{"formula": "monoclinic Rb2Tl3GaBr6", "sg": "C2/m, No. 12", "xc": "r2SCAN+rVV10 shifted to the HSE06 gap", "refractive index in the long-wavelength limit": 2.01, "electronic contribution to the dielectric constant": 4.02, "n at 589 nm": 2.10, "long-wavelength Δn": 0.017, "birefringence (λ = 589 nm)": 0.018, "constringence": 14}
{"formula": "triclinic BiZr3F15", "sg": "P-1, No. 2", "xc": "r2SCAN shifted to the HSE06 gap + spin-orbit coupling", "refractive index in the long-wavelength limit": 1.62, "electronic contribution to the dielectric constant": 2.64, "n at 589 nm": 1.64, "long-wavelength Δn": 0.022, "birefringence (λ = 589 nm)": 0.023, "constringence": 53}
{"formula": "monoclinic Fr5AmO6", "sg": "C2/m, No. 12", "xc": "r2SCAN shifted to the HSE06 gap", "refractive index in the long-wavelength limit": 1.99, "electronic contribution to the dielectric constant": 3.95, "n at 589 nm": 1.90, "long-wavelength Δn": 0.024, "birefringence (λ = 589 nm)": 0.305, "threshold energy for direct absorption of 1 per micrometer [eV]": 1.98}
{"formula": "monoclinic CsGeBr2F", "sg": "Cm, No. 8", "xc": "r2SCAN+rVV10 shifted to the HSE06 gap", "refractive index in the long-wavelength limit": 2.01, "electronic contribution to the dielectric constant": 4.05, "n at 589 nm": 2.19, "long-wavelength Δn": 0.455, "birefringence (λ = 589 nm)": 0.660, "threshold energy for direct absorption of 1 per micrometer [eV]": 2.62}
{"formula": "MgP3O9", "sg": "Cc", "xc": "r2SCAN shifted to the HSE06 gap", "refractive index in the long-wavelength limit": 2.14, "electronic contribution to the dielectric constant": 4.60, "long-wavelength Δn": 1.145, "birefringence (λ = 589 nm)": 1.123, "threshold energy for direct absorption of 1 per micrometer [eV]": 1.31, "calculated excess of the optical onset over the energy gap [eV]": 0.05}
{"formula": "triclinic Y6PtI10", "sg": "P-1, No. 2", "xc": "r2SCAN+rVV10 shifted to the HSE06 gap", "refractive index in the long-wavelength limit": 2.65, "electronic contribution to the dielectric constant": 7.04, "n at 589 nm": 2.21, "long-wavelength Δn": 0.131, "birefringence (λ = 589 nm)": 0.209, "threshold energy for direct absorption of 1 per micrometer [eV]": 1.23}
{"formula": "stannite-type Cu2CdGeTe4", "xc": "r2SCAN+rVV10 shifted to the HSE06 gap", "refractive index in the long-wavelength limit": 3.53, "electronic contribution to the dielectric constant": 12.4, "n at 589 nm": 2.96, "long-wavelength Δn": 0.204, "birefringence (λ = 589 nm)": 0.187, "threshold energy for direct absorption of 1 per micrometer [eV]": 0.76}
{"formula": "tetragonal Bi3O2Se3", "sg": "I4/mmm, No. 139", "xc": "r2SCAN shifted to the HSE06 gap + spin-orbit coupling", "refractive index in the long-wavelength limit": 4.25, "electronic contribution to the dielectric constant": 18.1, "n at 589 nm": 3.54, "long-wavelength Δn": 1.322, "birefringence (λ = 589 nm)": 0.128, "threshold energy for direct absorption of 1 per micrometer [eV]": 0.57}